Computed values

gas-phase reaction AlH(CH3)Cl → Al(CH2)Cl + H2 / ωB97M-V//PBE0-D3(BJ) in PySCF (remark: not checked against measurements) / reaction enthalpy at 298 K 305.7 kJ/mol
gas-phase reaction Al(CH3CH(CH3)O)(CH3)2 + B(OH)(OSiH3)2 → Al(OB(OSiH3)2)(CH3CH(CH3)O)(CH3) + CH4, second reactant: a molecular model of boron's hydroxyl; surface modeled: silica / ωB97M-V//ωB97X-D3(BJ) (remark: not checked against measurements; the new group bends back onto the metal, which a surface may not allow) / reaction enthalpy at 298 K -171.1 kJ/mol / Gibbs energy of reaction at 100 °C and 1 bar -143.0 kJ/mol / Gibbs energy of reaction at 200 °C and 1 bar -135.1 kJ/mol / Gibbs energy of reaction at 300 °C and 1 bar -127.0 kJ/mol / Gibbs energy of reaction at 400 °C and 1 bar -118.9 kJ/mol
insertion reaction TiI₄ + SiF₂ → Ti(SiF₂I)I₃ in the gas phase / CCSD(T)//ωB97X-D3(BJ) (remark: the same calculation in ωB97M-V missed its lab check on transition metals' reaction enthalpies; the bond is only partly broken in the product) / reaction enthalpy at 298 K -43.5 kJ/mol
vapor-phase ligand metathesis of Ga(C₂H₅)₃ with BH₃ giving GaH(C₂H₅)₂ and BH₂CH₂CH₃ / PW6B95-D3(BJ)//ωB97X-D3(BJ) (remark: not checked against measurements) / reaction enthalpy at 298 K -31.9 kJ/mol
gas-phase reaction Al(N(CH3)2)3 → Al(CH3NCH2)(N(CH3)2)2 + H / r²SCAN-D4//PBE0-D3(BJ) (remark: not checked against measurements) / reaction enthalpy at 298 K 358.3 kJ/mol
gas-phase reaction Zn(NEt2)2 → Zn(NHEt)(NEt2) + C2H4 / ωB97M-V//PBE0-D3(BJ) (remark: not checked against measurements) / reaction enthalpy at 298 K 82.9 kJ/mol / Gibbs energy of reaction at 298 K and 1 bar 30 kJ/mol / Gibbs energy of reaction at 500 K and 1 bar -8 kJ/mol / Gibbs energy of reaction at 700 K and 1 bar -45 kJ/mol
gas-phase reaction Al(MeCp)(CH3)2 → Al(MeCp) + C2H6 / r²SCAN-D4//PBE0-D3(BJ) (remark: not checked against measurements) / reaction enthalpy at 298 K 69.6 kJ/mol
gas-phase reaction cyclo[CH2CH2CH2CH2CHCH] → chd + H2, chd: 1,3-cyclohexadiene / CCSD(T)//PBE0-D3(BJ) (remark: not checked against measurements) / reaction enthalpy at 298 K 112.6 kJ/mol